Computed values

BaAgScSe3 in P2_1/m, Ba-on-Sc antisite defect (BaSc), under the most favorable growth conditions for the defect
functional: r²SCAN+rVV10 with HSE06 band edges
ΔH_f (E_F = E_VBM + E_g/2): 1.28 eV

(10-11) Ba3V2Se8 surface in R-3m, outermost layer half a layer of Ba, subsurface BaSe, from the bulk band edges
functional: r²SCAN+rVV10
EA: 3.4 eV